DFT results

Zn3PtO5 (C2/m) by DFT-r2SCAN → ΔHf -1.2 eV atom⁻¹
ScV2Pd4Sb4 (I-42m) by DFT-r2SCAN → ΔHf -0.5 eV atom⁻¹
Mg2Ga2O3 (Pm) by DFT-r2SCAN → ΔHf -2.1 eV atom⁻¹
Cr₂WO₄Cl₄ (I4₁/amd, tetragonal) by r2SCAN+U → ΔHf -1.8 eV atom⁻¹
Zn4TiO5 (Pmn21) by r2SCAN+U → ΔHf -1.9 eV atom⁻¹
HfO2 (Pbcn) by r2SCAN+U → ΔHf -3.9 eV atom⁻¹ [experimental value: HfO2 (monoclinic, P21/c): formation enthalpy = -1144.7 kJ/mol (298 K)]
Sc₂Mn₃Ru (P6₃/mmc, hexagonal) by DFT-PBEsol → ΔHf -0.2 eV atom⁻¹
SrCoO₂F (P2₁, monoclinic) by r2SCAN+U → ΔHf -2.5 eV atom⁻¹
Cs₂Pt₃Se₄ (Fmmm, orthorhombic) by HSEsol → ΔHf -0.9 eV atom⁻¹
ThSeS (Pnma, orthorhombic) by DFT-r2SCAN → ΔHf -2.2 eV atom⁻¹
BaCoInO₄ (P2₁/m, monoclinic) by r2SCAN+U → ΔHf -2.0 eV atom⁻¹
MgHg₃O₄ (P1̄, triclinic) by r2SCAN+rVV10 → ΔHf -1.0 eV atom⁻¹
LaZrO₂ (P1, triclinic) by DFT-r2SCAN → ΔHf -3.0 eV atom⁻¹
NiP (Cmc21) by DFT-r2SCAN → ΔHf -0.4 eV atom⁻¹
Pb2TiO6 (Pca21), no spin by r2SCAN+rVV10 → ΔHf -1.8 eV atom⁻¹
hexagonal Sb₂Te by r2SCAN+rVV10 → ΔHf -0.1 eV atom⁻¹
LaCo2AlO5 (P1) by r2SCAN+U → ΔHf -2.5 eV atom⁻¹
GaSb3O6 (P21/c), no spin by r2SCAN+U+rVV10 → ΔHf -1.6 eV atom⁻¹
Ca₂CoO₄ (P2₁/c, monoclinic) by DFT-HSE06 → ΔHf -2.2 eV atom⁻¹
FeGeO₃(OH) (Cc, monoclinic) by DFT-r2SCAN → ΔHf -1.5 eV atom⁻¹
Mn₈Co₁₆Si₇As (Fm3̄m, cubic) by DFT-r2SCAN → ΔHf -0.5 eV atom⁻¹
ZnMnO₂ (I4̄2d, tetragonal) by r2SCAN+U → ΔHf -1.8 eV atom⁻¹
V₃PdSb₃ (P3₁12, trigonal) by r2SCAN+rVV10 → ΔHf -0.2 eV atom⁻¹
ZnAl2SnO6 (P21/c) by r2SCAN+rVV10 → ΔHf -2.6 eV atom⁻¹
SrRhAs (P2₁3, cubic), NM calculation by r2SCAN+rVV10 → ΔHf -1.0 eV atom⁻¹
PbSnTe2 (P4/mmm) by r2SCAN+rVV10 → ΔHf -0.4 eV atom⁻¹
Cu4TaO4 (P2) by DFT-r2SCAN → ΔHf -1.4 eV atom⁻¹
chalcopyrite MgSiP₂ (I4̄2d, tetragonal) by DFT-HSE06 → ΔHf -0.5 eV atom⁻¹
WB₆ (P6₃/mmc, hexagonal) by DFT-r2SCAN → ΔHf -0.1 eV atom⁻¹
Ti₃Mn₄Sb (Im3̄m, cubic) by DFT-r2SCAN → ΔHf -0.1 eV atom⁻¹
GdIn₃O₆ (Ibca, orthorhombic) by DFT-r2SCAN → ΔHf -2.3 eV atom⁻¹
UReO₆ (P2₁/c, monoclinic) by r2SCAN+rVV10 → ΔHf -2.5 eV atom⁻¹